compound	symmetry	case	functional	remark	result
CdCaF4	C2/m, No. 12	(1 0 0) slab, 12.5 Å slab	PBEsol+D3	-	VBM depth below vacuum 7.85 eV
SnAl2PbO6	R3, No. 146	P(O) center (site 1 of 2), with 8.33% phosphorus	revPBE+D3(BJ)	-	total spin moment ms of the cell 1 μB; highest spin magnetic moment among all atomic sites 0.242 μB
Ni2PtRuZr2Si4	C222, No. 21	-	WC	doubtful: it includes the strain energy of another functional's geometry	ΔE_mix vs. I-4m2 ZrRuNiSi2 and I-4m2 ZrPtNiSi2 -8.977 meV/atom
wurtzite MgSe	-	(11-20) slab, 10.5 Å slab	r2SCAN	-	surface energy per unit area 0.51 J/m2
Fe2CaPAs	I4mm, No. 107	-	LDA	-	DOS within ~0.2 eV of EF 0.468 states/eV per atom
WC-type CrC	-	-	MACE-MPA-0 (machine-learned potential)	-	volume per atom 8.2 Å3/atom
MnP-type PdSi	Pnma	(001) surface, 12.2 Å film	LDA	-	work function Φ 4.71 eV
NaLiPNbS6	R3, No. 146	-	HSE06@PBE	-	calculated E_gap 1.53 eV
Au	-	(110) thin film, thickness ≈ 9 Å, Ag substituted for the outermost Au	PBEsol	-	work function Φ 4.36 eV
ordered MoS0.5Se1.5	Cm, No. 8	-	LDA	doubtful	electron effective mass 0.57 m₀
ordered Na0.5Li0.5CaHSiO4	P1, No. 1	-	PBEsol	-	formation energy per atom -2.55 eV atom⁻¹
L12 Ir3Hf	-	V(Ir)^{0} center, 32-atom host supercell	LDA	-	DOS within ~0.4 eV of EF 0.802 states/eV per atom